First-principles data

We ran r2SCAN on TmRu3B2 [P6/mmm] (remark: 4f moments left out) and found that its magnetization M is 0.00 μ_B/atom. We ran r2SCAN on Zr5GaSb3 [P63/mcm] and found that its cell volume per atom is 21.1 Å3/atom. When FeSi-type CoSi is calculated with r2SCAN, the volumetric mass density is 6.86 g/cm^3, the atomization energy per atom is 5.18 eV atom⁻¹ and the density of states at the Fermi energy is 0.144 per eV per atom. When it is measured, the density is 6.6 g/cm³ (cubic). We ran HSEsol on KLiGeF6 [P63mc] and found that its calculated minimum vertical gap between the valence and conduction bands is 8.88 eV, its volumetric mass density is 3.15 g/cm^3 and its formation energy with respect to competing phases is 37 meV per atom. When Cs2CoMnO4 [I-4] is calculated with r²SCAN+rVV10, the formation energy is -1.73 eV atom⁻¹. When MnZn7 [Fm-3m] is calculated with r2SCAN, the magnetization M is 0.00 μ_B/atom. When Mo2Ir2PtB5 [Imm2] is calculated with r2SCAN, the magnetization M is 0.00 μ_B/atom. When CuAl3O6 [R3] is calculated with PBE, the volumetric mass density is 4.41 g/cm^3, the formation energy with respect to competing phases is 69 meV per atom and the atomization energy per atom is 5.54 eV atom⁻¹.